BaPbS2 [Amm2] | r2SCAN+rVV10 | bulk modulus 45 GPa
Cu2Sb-type MnAlGe [P4/nmm] | a learned potential, on slabs that it relaxed and DFT didn't | mean surface energy of the equilibrium shape, from slabs that a learned potential relaxed and DFT didn't 1.50 J/m² | share of the equilibrium shape on its main form of face, from slabs that a learned potential relaxed and DFT didn't 59 % | flatness of the equilibrium shape, from slabs that a learned potential relaxed and DFT didn't 1 | elongation of the equilibrium shape, from slabs that a learned potential relaxed and DFT didn't 1.11 | sphericity of the equilibrium shape, from slabs that a learned potential relaxed and DFT didn't 0.94
LiNPd2Zr3 [Fd-3m] | DFT (r2SCAN) | mean surface energy of the equilibrium shape 1.49 J/m² | share of the equilibrium shape on its main form of face 72 % | flatness of the equilibrium shape 1 | elongation of the equilibrium shape 1 | sphericity of the equilibrium shape 0.92 | formation energy of a 5 nm particle -0.751 eV per atom
Al2O4Pb [Cm] | DFT (r2SCAN) | formation energy -2.67 eV per atom
Lu2Mo3O12 [C2/c], ion: Cu, by: interstitial, directions: 1 | r2SCAN (on a learned potential's structures, which DFT didn't relax again where its forces were small, with any size correction from that potential's own relaxations) | migration barrier for interstitial Cu along the easiest path 2.63 eV
Cs4Li4Cu2Ga2Se5S3 [C2] | HSEsol | calculated least direct gap 2.76 eV | energy above competing phases 11 meV/atom
AsGa [P42/mnm] | hybrid DFT (HSE06) | net magnetic moment 0.00 μB per atom
C3Cd2V4(0001) [P-3m1] | DFT (r2SCAN) | surface energy 0.54 J/m²
Al2Ga8Mg3P16Sn3 [P-42c] | DFT (r2SCAN) | bulk modulus 77 GPa
Mg2TeS [Pna21] | r2SCAN+rVV10 | volume 27.4 Å³ per atom
ordered SnTe0.5Se1.5 [R-3m] | r2SCAN+rVV10 | formation energy -0.35 eV per atom
As2S2SiZn3 [P-4m2] | DFT (r2SCAN) | net magnetic moment 0.00 μB per atom
LiTeOF5 [P1] | r2SCAN+rVV10 | formation energy -2.24 eV per atom
ordered Mg0.5Zn1.5PtO4 [Cmm2] | DFT (r2SCAN) | net magnetic moment 0.00 μB per atom
BeZn2Si3As6 [Pna21], (010) surface | the study of adsorption in HSE06+D4 (starting from r2SCAN's structures) | adsorption energy of H by HSE06+D4 -0.01 eV
NiPt2Sc3(21-32) [P-3m1], nonmagnetic calculation | DFT (r2SCAN) | surface energy 1.50 J/m²
BaZn(PO4)F [Cc] | hybrid DFT (HSE06) | calculated least direct gap 6.44 eV
In2Pt3 [P63/mmc] | DFT (r2SCAN) | formation energy -0.58 eV per atom
Ca3F16Mg5(41-1) [P2/c] | r2SCAN+rVV10 | surface energy 0.78 J/m²
FeNbO4 [I41md] | r2SCAN+U | largest atomic moment 4.00 μB | magnetisation 0.00 T | lead of parallel spins over the best other order -79 meV per magnetic atom
O6ReTa [P21] | hybrid DFT (HSE06) | calculated band gap 2.49 eV
CuKMgS4Sn(0001) [P31] | DFT (r2SCAN) | surface energy 0.32 J/m²
CN2Sn [R-3m] | hybrid DFT (HSE06) | calculated least direct gap 2.27 eV
ordered Mn3Ge0.5Si0.5 [P4/mmm] | DFT (r2SCAN) | bulk modulus 139 GPa